Computed values

Q: What does DFT-HSE06 give for wurtzite Al0.67Sc0.33N with Lu on 4.17% of the cation sites (stress-free, one quasi-random Al30Sc16Lu2N48 cell, single domain) (remark: not checked against measurements)?
A: The elastic constant C11 is 304 GPa, the elastic constant C12 is 150 GPa, the elastic constant C13 is 134 GPa, the elastic constant C33 is 194 GPa and the elastic constant C44 is 104 GPa.

Task: estimate the DFT (LDA) result for wurtzite GaN alloyed with Lu at 33.3% of the cation sites ((0001) monodomain film, in-plane biaxial strain 0%, a single quasi-random Ga32Lu16N48 configuration) (remark: not checked against measurements).
Answer: elastic constant C11 264 GPa, elastic constant C12 138 GPa, elastic constant C13 126 GPa, elastic constant C33 226 GPa and elastic constant C44 69 GPa

Q: What does DFT (LDA) give for wurtzite-structure AlN containing 16.7 at.% magnesium and 16.7 at.% silicon relative to total cations ((0001) monodomain film, in-plane biaxial strain +3%, a single quasi-random Al32Mg8Si8N48 configuration) (remark: not checked against measurements)?
A: The elastic constant C11 is 314 GPa, the elastic constant C12 is 97 GPa, the elastic constant C13 is 108 GPa, the elastic constant C33 is 248 GPa and the elastic constant C44 is 118 GPa.

Task: estimate the DFT-PBEsol result for barium-doped Hf0.5Zr0.5O2 in the polar Pca2_1 phase, Ba on 3.12% of cation sites with compensating V_O on 1.56% of O sites (ε_biax = +2%, (111) film, one Zr16Hf15BaO63 SQS, monodomain, axes: 1 long, 3 along P (P = 0 in fluorite)) (remark: not checked against measurements).
Answer: elastic constant C11 286 GPa, elastic constant C22 338 GPa, elastic constant C33 341 GPa, elastic constant C23 106 GPa, elastic constant C13 80 GPa and elastic constant C12 102 GPa

Task: estimate the DFT-r2SCAN result for wurtzite GaN with Mg on 8.33% of the cation sites and Ge on 8.33% of the cation sites (stress-free, one quasi-random Ga40Mg4Ge4N48 cell, single domain) (remark: not checked against measurements).
Answer: elastic constant C11 344 GPa, elastic constant C12 127 GPa, elastic constant C13 92 GPa, elastic constant C33 370 GPa and elastic constant C44 93 GPa

Task: estimate the r²SCAN+rVV10 result for polar orthorhombic (Pca21) ZrO2 with Se on 6.25% of the anion sites (σ = 0, Zr32O60Se4 simulation cell, monodomain, direction 1 = longest axis, direction 3 = +P defined from the fluorite structure) (remark: not checked against measurements).
Answer: elastic constant C11 358 GPa, elastic constant C22 354 GPa, elastic constant C33 283 GPa, elastic constant C23 111 GPa, elastic constant C13 105 GPa and elastic constant C12 143 GPa

Task: estimate the DFT-HSE06 result for layer-ordered wurtzite AlN with B on 16.7% of cation sites, filling one basal plane after the next adjacent one (Al40B8N48 periodic cell, no epitaxial constraint, relaxed lattice, free of domain walls) (remark: not checked against measurements).
Answer: elastic constant C11 375 GPa, elastic constant C12 127 GPa, elastic constant C13 114 GPa, elastic constant C33 396 GPa and elastic constant C44 120 GPa

Q: What does DFT-PBEsol give for polar orthorhombic (Pca21) HfO2 with La on 6.25% of the cation sites and Nb on 6.25% of the cation sites ((001) film at +2% biaxial strain, one quasi-random Hf28La2Nb2O64 cell, single domain, axis 1 the long one and 3 along the polarization as counted from fluorite) (remark: not checked against measurements)?
A: The elastic constant C11 is 195 GPa, the elastic constant C22 is 340 GPa, the elastic constant C33 is 330 GPa, the elastic constant C23 is 104 GPa, the elastic constant C13 is 56 GPa and the elastic constant C12 is 58 GPa.

Task: estimate the DFT-r2SCAN result for wurtzite Al0.75Sc0.25N alloyed with B at 12.5% of the cation sites (fully relaxed, single Al30Sc12B6N48 SQS, single domain) (remark: not checked against measurements).
Answer: elastic constant C11 303 GPa, elastic constant C12 142 GPa, elastic constant C13 126 GPa, elastic constant C33 233 GPa and elastic constant C44 107 GPa

Task: estimate the r²SCAN+rVV10 result for wurtzite-structure AlN containing 25 at.% zinc and 12.5 at.% tantalum relative to total cations (fully relaxed, single Al30Zn12Ta6N48 SQS, single domain) (remark: not checked against measurements).
Answer: elastic constant C11 319 GPa, elastic constant C12 136 GPa, elastic constant C13 114 GPa, elastic constant C33 283 GPa and elastic constant C44 89 GPa

Q: What does DFT (LDA) give for polar orthorhombic (Pca2_1) Hf0.5Zr0.5O2, Mo on 12.5% of cation sites, compensating cation vacancies on 6.25% of cation sites (no applied stress, random alloy modelled by one Zr14Hf12Mo4O64 SQS, single-domain, axis convention: 1 the longest axis, 3 parallel to P on the fluorite-referenced branch) (remark: not checked against measurements)?
A: The elastic constant C11 is 213 GPa, the elastic constant C22 is 299 GPa, the elastic constant C33 is 270 GPa, the elastic constant C23 is 79 GPa, the elastic constant C13 is 34 GPa and the elastic constant C12 is 87 GPa.

Task: estimate the DFT-PBEsol result for polar orthorhombic (Pca21) Hf0.5Zr0.5O2 with Dy on 6.25% of the cation sites and compensating vacancies on 1.56% of the O sites (stress-free, one quasi-random Hf15Zr15Dy2O63 cell, single domain, axis 1 the long one and 3 along the polarization as counted from fluorite) (remark: not checked against measurements).
Answer: elastic constant C11 360 GPa, elastic constant C22 370 GPa, elastic constant C33 365 GPa, elastic constant C23 125 GPa, elastic constant C13 116 GPa and elastic constant C12 146 GPa

Task: estimate the r²SCAN+rVV10 result for wurtzite GaN alloyed with B at 16.7% of the cation sites ((0001) monodomain film, in-plane biaxial strain +3%, a single quasi-random Ga40B8N48 configuration) (remark: not checked against measurements).
Answer: elastic constant C11 329 GPa, elastic constant C12 96 GPa, elastic constant C13 94 GPa, elastic constant C33 389 GPa and elastic constant C44 111 GPa

Q: What does r²SCAN+rVV10 give for polar orthorhombic HfO2 (space group Pca2₁) (film orientation (101), biaxial strain 0%, domain state: single, tensor axes: 1 = long axis, 3 = P direction from the fluorite reference) (remark: not checked against measurements)?
A: The elastic constant C11 is 414 GPa, the elastic constant C22 is 420 GPa, the elastic constant C33 is 408 GPa, the elastic constant C23 is 135 GPa, the elastic constant C13 is 121 GPa and the elastic constant C12 is 160 GPa.

Task: estimate the DFT-r2SCAN result for polar orthorhombic HfO2 (space group Pca2_1) with 6.25% of the cations replaced by Al and 6.25% by Ta (ε_biax = 0%, (001) film, one Hf28Al2Ta2O64 SQS, monodomain, axes: 1 long, 3 along P (P = 0 in fluorite)) (remark: not checked against measurements).
Answer: elastic constant C11 307 GPa, elastic constant C22 399 GPa, elastic constant C33 405 GPa, elastic constant C23 131 GPa, elastic constant C13 85 GPa and elastic constant C12 114 GPa

Q: What does DFT-HSE06 give for wurtzite GaN doped with Zr (6.25% of cation sites), charge-compensated by cation vacancies (2.08% of cation sites) (fully relaxed, single Ga44Zr3N48 SQS, single domain) (remark: not checked against measurements)?
A: The elastic constant C11 is 332 GPa, the elastic constant C12 is 131 GPa, the elastic constant C13 is 99 GPa, the elastic constant C33 is 347 GPa and the elastic constant C44 is 90 GPa.

Q: What does DFT-PBEsol give for polar orthorhombic (Pca21) ZrO2 with Sn on 18.8% of the cation sites (stress-free, one quasi-random Zr26Sn6O64 cell, single domain, axis 1 the long one and 3 along the polarization as counted from fluorite) (remark: not checked against measurements)?
A: The elastic constant C11 is 228 GPa, the elastic constant C22 is 347 GPa, the elastic constant C33 is 329 GPa, the elastic constant C23 is 104 GPa, the elastic constant C13 is 42 GPa and the elastic constant C12 is 89 GPa.

Q: What does DFT-PBEsol give for wurtzite-structure Al0.67Sc0.33N containing 8.33 at.% zinc and 8.33 at.% titanium relative to total cations (fully relaxed, single Al24Sc16Ti4Zn4N48 SQS, single domain) (remark: not checked against measurements)?
A: The elastic constant C11 is 278 GPa, the elastic constant C12 is 153 GPa, the elastic constant C13 is 135 GPa, the elastic constant C33 is 134 GPa and the elastic constant C44 is 94 GPa.

Q: What does DFT-HSE06 give for wurtzite-structure AlN containing 8.33 at.% calcium and 4.17 at.% vanadium relative to total cations (fully relaxed, single Al42Ca4V2N48 SQS, single domain) (remark: not checked against measurements)?
A: The elastic constant C11 is 346 GPa, the elastic constant C12 is 135 GPa, the elastic constant C13 is 117 GPa, the elastic constant C33 is 306 GPa and the elastic constant C44 is 105 GPa.

Task: estimate the DFT (LDA) result for wurtzite-type AlN substituted with zinc on 6.25% of the cation sites and compensating nitrogen vacancies on 2.08% of the nitrogen sites (fully relaxed, single Al45Zn3N47 SQS, single domain) (remark: not checked against measurements).
Answer: elastic constant C11 364 GPa, elastic constant C12 138 GPa, elastic constant C13 110 GPa, elastic constant C33 338 GPa and elastic constant C44 104 GPa

Q: What does DFT-PBEsol give for Te-alloyed polar Pca2₁ HfO2 with Te on 3.12% of cation sites (no applied stress, random alloy modelled by one Hf31TeO64 SQS, single-domain, axis convention: 1 the longest axis, 3 parallel to P on the fluorite-referenced branch) (remark: not checked against measurements)?
A: The elastic constant C11 is 384 GPa, the elastic constant C22 is 390 GPa, the elastic constant C33 is 381 GPa, the elastic constant C23 is 130 GPa, the elastic constant C13 is 118 GPa and the elastic constant C12 is 152 GPa.

Task: estimate the r²SCAN+rVV10 result for polar orthorhombic (Pca21) HfO2 with Sr on 6.25% of the cation sites and compensating vacancies on 3.12% of the O sites ((111) film at 0% biaxial strain, one quasi-random Hf30Sr2O62 cell, single domain, axis 1 the long one and 3 along the polarization as counted from fluorite) (remark: not checked against measurements).
Answer: elastic constant C11 367 GPa, elastic constant C22 358 GPa, elastic constant C33 364 GPa, elastic constant C23 118 GPa, elastic constant C13 113 GPa and elastic constant C12 140 GPa

Task: estimate the DFT-PBEsol result for Si-alloyed polar Pca2₁ Hf0.5Zr0.5O2 with Si on 6.25% of cation sites (ε_biax = 0%, (111) film, one Hf15Zr15Si2O64 SQS, monodomain, axes: 1 long, 3 along P (P = 0 in fluorite)) (remark: not checked against measurements).
Answer: elastic constant C11 303 GPa, elastic constant C22 358 GPa, elastic constant C33 367 GPa, elastic constant C23 123 GPa, elastic constant C13 96 GPa and elastic constant C12 116 GPa

Task: estimate the DFT-PBEsol result for erbium-doped Hf0.5Zr0.5O2 in the polar Pca2_1 phase, Er on 12.5% of cation sites with compensating V_O on 3.12% of O sites (no applied stress, random alloy modelled by one Hf14Zr14Er4O62 SQS, single-domain, axis convention: 1 the longest axis, 3 parallel to P on the fluorite-referenced branch) (remark: not checked against measurements).
Answer: elastic constant C11 324 GPa, elastic constant C22 369 GPa, elastic constant C33 373 GPa, elastic constant C23 130 GPa, elastic constant C13 115 GPa and elastic constant C12 142 GPa

Q: What does DFT-r2SCAN give for O-doped wurtzite AlN with O on 6.25% of anion sites and charge-compensating vacancies on 2.08% of cation sites ((0001) film at +3% biaxial strain, Al47N45O3 cell, single domain) (remark: not checked against measurements)?
A: The elastic constant C11 is 337 GPa, the elastic constant C12 is 92 GPa, the elastic constant C13 is 102 GPa, the elastic constant C33 is 277 GPa and the elastic constant C44 is 127 GPa.

Task: estimate the DFT-r2SCAN result for wurtzite AlN alloyed with Yb at 25% of the cation sites (fully relaxed, single Al36Yb12N48 SQS, single domain) (remark: not checked against measurements).
Answer: elastic constant C11 302 GPa, elastic constant C12 136 GPa, elastic constant C13 121 GPa, elastic constant C33 261 GPa and elastic constant C44 94 GPa

Task: estimate the DFT-PBEsol result for polar orthorhombic ZrO2 (space group Pca2₁) (film orientation (001), biaxial strain +2%, domain state: single, tensor axes: 1 = long axis, 3 = P direction from the fluorite reference) (remark: not checked against measurements).
Answer: elastic constant C11 256 GPa, elastic constant C22 351 GPa, elastic constant C33 332 GPa, elastic constant C23 107 GPa, elastic constant C13 74 GPa and elastic constant C12 80 GPa

Q: What does DFT-r2SCAN give for wurtzite AlN with Sc on 16.7% of the cation sites, with the dopants filling adjacent basal planes in turn (stress-free, Al40Sc8N48 cell, single domain)?
A: The elastic constant C11 is 353 GPa, the elastic constant C12 is 130 GPa, the elastic constant C13 is 118 GPa, the elastic constant C33 is 318 GPa and the elastic constant C44 is 94 GPa.

Task: estimate the DFT-PBEsol result for chromium-doped ZrO2 in the polar Pca2_1 phase, Cr on 6.25% of cation sites with compensating V_O on 1.56% of O sites (no applied stress, random alloy modelled by one Zr30Cr2O63 SQS, single-domain, axis convention: 1 the longest axis, 3 parallel to P on the fluorite-referenced branch) (remark: not checked against measurements).
Answer: elastic constant C11 332 GPa, elastic constant C22 362 GPa, elastic constant C33 345 GPa, elastic constant C23 123 GPa, elastic constant C13 107 GPa and elastic constant C12 138 GPa

Task: estimate the DFT-r2SCAN result for wurtzite GaN alloyed with In at 8.33% of the cation sites (fully relaxed, single Ga44In4N48 SQS, single domain) (remark: not checked against measurements).
Answer: elastic constant C11 344 GPa, elastic constant C12 130 GPa, elastic constant C13 95 GPa, elastic constant C33 377 GPa and elastic constant C44 92 GPa

Q: What does DFT-r2SCAN give for polar orthorhombic ZrO2 (space group Pca2_1) with 6.25% of the cations replaced by Lu and 6.25% by Ta (no applied stress, random alloy modelled by one Zr28Lu2Ta2O64 SQS, single-domain, axis convention: 1 the longest axis, 3 parallel to P on the fluorite-referenced branch) (remark: not checked against measurements)?
A: The elastic constant C11 is 345 GPa, the elastic constant C22 is 383 GPa, the elastic constant C33 is 375 GPa, the elastic constant C23 is 125 GPa, the elastic constant C13 is 101 GPa and the elastic constant C12 is 132 GPa.

Q: What does DFT-r2SCAN give for wurtzite Al0.67Sc0.33N with Mg on 6.25% of the cation sites and compensating vacancies on 2.08% of the N sites (stress-free, one quasi-random Al29Sc16Mg3N47 cell, single domain) (remark: not checked against measurements)?
A: The elastic constant C11 is 284 GPa, the elastic constant C12 is 138 GPa, the elastic constant C13 is 122 GPa, the elastic constant C33 is 185 GPa and the elastic constant C44 is 94 GPa.